First-principles data

* MgSb2F8, neutral F vacancy (site 3 of 3) in a sheet, 33-atom cell: r2SCAN+D3(BJ)-ATM net spin moment of the cell 1 μB, largest spin moment on one atom 0.112 μB
* rhombohedral BiAlO3 (space group R3c), substitutional vanadium impurity at the Al site, x_V = 12.5%: PBEsol net spin moment of the cell 2 μB, largest spin moment on one atom 1.495 μB
* monoclinic indium niobate (space group P2/c), Ir_Nb defect, substituted fraction x = 1/4: optB88-vdW net spin moment of the cell 2 μB, largest spin moment on one atom 1.052 μB
* SrCaMnSe3 (space group Cmcm), Ag substituting for Mn, 1 in 6: vdW-DF (remark: not the ground state) net spin moment of the cell 24 μB, largest spin moment on one atom 4.183 μB
* rhombohedral LiVSe2 (space group R3m), Sn_V defect, substituted fraction x = 1/7: LDA (remark: doubtful: the moment doesn't fit the electron count, so bands are partly filled on this k-mesh) net spin moment of the cell 0.534 μB, largest spin moment on one atom 0.100 μB
* HfSnO4 (space group Pmmm), La substituting for Hf (site 2 of 2), 1 in 4: r2SCAN (remark: doubtful: the moment doesn't fit the electron count, so bands are partly filled on this k-mesh) net spin moment of the cell 0.814 μB, largest spin moment on one atom 0.146 μB
* SrAl4O7 (space group C2/c), Hf substituting for Sr, 1 in 4: PBEsol (remark: doubtful: the moment doesn't fit the electron count, so bands are partly filled on this k-mesh) net spin moment of the cell 0.888 μB, largest spin moment on one atom 0.336 μB
* hexagonal RuCo3 (space group P-6m2), Vac_Ru[0] defect, 36 atoms per supercell: BEEF-vdW (remark: doubtful) net spin moment of the cell 40.75 μB
* ScBiFe2O6 (space group Amm2), neutral O vacancy (next to 1 Fe), 30-atom cell: r2SCAN (remark: not the ground state) net spin moment of the cell 28 μB, largest spin moment on one atom 3.821 μB
* Yb4Rh7As6 (space group Im-3m), neutral As vacancy, 34-atom cell: r2SCAN (remark: doubtful; 4f moments left out) net spin moment of the cell 0.001 μB
* delafossite cuprous aluminate (space group R-3m), Ti_Al defect, substituted fraction x = 1/16: PBEsol net spin moment of the cell 1 μB, largest spin moment on one atom 0.623 μB
* triclinic SnPt4S10 (space group P-1), Fe_Pt defect (site 2 of 2), substituted fraction x = 1/8: rVV10 (remark: doubtful: the moment doesn't fit the electron count, so bands are partly filled on this k-mesh) net spin moment of the cell 1.882 μB, largest spin moment on one atom 1.594 μB
* monoclinic lithium fluorosulfonate (space group C2/m), Ni_Li defect, substituted fraction x = 1/8: rev-vdW-DF2+U net spin moment of the cell 1 μB, largest spin moment on one atom 0.973 μB
* monoclinic Mg3Cd2Zn2O7 (space group Cm), Cu_Mg defect (site 3 of 3), substituted fraction x = 1/9: PBEsol net spin moment of the cell 1 μB, largest spin moment on one atom 0.569 μB
* AgMnBr3 (space group C2/m), neutral Ag vacancy, 30-atom cell: r2SCAN net spin moment of the cell 29 μB, largest spin moment on one atom 4.442 μB
* CoC6N6H3 (space group P-31m), neutral H vacancy, 32-atom cell: r2SCAN net spin moment of the cell 1 μB, largest spin moment on one atom 0.240 μB
* rhombohedral CaNi4O8 (space group R-3m), Cl_O defect (site 1 of 2), substituted fraction x = 1/16: r2SCAN net spin moment of the cell 5 μB, largest spin moment on one atom 1.653 μB
* ilmenite-type magnesium titanate, Ag_Mg defect, substituted fraction x = 1/8: PBEsol net spin moment of the cell 1 μB, largest spin moment on one atom 0.413 μB
* monoclinic Ba2LaNbO6 (space group P21/c), Vac_O[0] defect (site 3 of 3), 40 atoms per supercell: r2SCAN+rVV10 (remark: doubtful: the moment doesn't fit the electron count, so bands are partly filled on this k-mesh) net spin moment of the cell 1.021 μB, largest spin moment on one atom 0.111 μB
* rhombohedral Mg2SeTe (space group R-3m), Mg_i[0] defect, 52 atoms per supercell: PBEsol+D3 (remark: doubtful) net spin moment of the cell 0.000 μB
* cubic Ni7Zn (space group Fm-3m), O_i[0] defect, 32 atoms per supercell: vdW-DF2 (remark: doubtful) net spin moment of the cell 10.51 μB
* monoclinic calcium hexafluorotitanate (space group C2/m), Y_Ca defect, substituted fraction x = 1/4: WC net spin moment of the cell 1 μB, largest spin moment on one atom 0.308 μB
* orthorhombic Ba4AgAuO6 (space group Cmcm), P_O defect (site 3 of 3), substituted fraction x = 1/12: r2SCAN (remark: doubtful) net spin moment of the cell 0.500 μB, largest spin moment on one atom 0.188 μB
* tetragonal PH4I (space group P4/nmm), Mo_P defect, substituted fraction x = 1/8: SCAN+rVV10 net spin moment of the cell 0.996 μB, largest spin moment on one atom 0.938 μB
* rhombohedral Ca2BiSbO6 (space group R3), Sn_Bi defect, substituted fraction x = 1/4: vdW-DF net spin moment of the cell 1 μB, largest spin moment on one atom 0.286 μB
* Cs5AuO2Se (space group P4/mmm), Pb substituting for Au, 1 in 4: PBEsol net spin moment of the cell 1 μB, largest spin moment on one atom 0.052 μB
* orthorhombic Mo2Se3Te (space group Imm2), Bi_Mo defect (site 2 of 3), x_Bi = 25%: LDA (remark: doubtful) net spin moment of the cell 0.269 μB, largest spin moment on one atom 0.130 μB
* monoclinic CdC4N2H4Cl2 (space group C2/m), Te_Cl defect, substituted fraction x = 1/4: r2SCAN net spin moment of the cell 1 μB, largest spin moment on one atom 0.615 μB
* monoclinic Na2TlFeO4 (space group P2/m), Al_Tl defect, substituted fraction x = 1/4: r2SCAN+rVV10 net spin moment of the cell 0.000 μB, largest spin moment on one atom 4.043 μB
* trigonal Rb2LiRhH6 (space group P-3m1), Vac_Li[0] defect, 60 atoms per supercell: r2SCAN net spin moment of the cell 1 μB, largest spin moment on one atom 0.189 μB
* orthorhombic InGeI3 (space group Cmcm), Vac_I[0] defect (site 2 of 2), 30 atoms per supercell: PBEsol (remark: doubtful) net spin moment of the cell 0.317 μB, largest spin moment on one atom 0.031 μB
* orthorhombic Rb2AsP2 (space group Fmmm), Vac_P[0] defect, 30 atoms per supercell: r2SCAN+D4 net spin moment of the cell 1 μB, largest spin moment on one atom 0.156 μB